Computed values

We ran DFT-r2SCAN on dissolved Re in RhSi (Pnma) (rich limits set by the pure elements or spontaneous vacancies, ignoring other compounds) (remark: this method missed its lab check) and found that its activation energy for Rh-vacancy-mediated diffusion at equilibrium under Rh-rich conditions, referenced to the most stable site is 5.76 eV and its activation energy for Rh-vacancy-mediated diffusion at equilibrium under Si-rich conditions, referenced to the most stable site is 4.07 eV.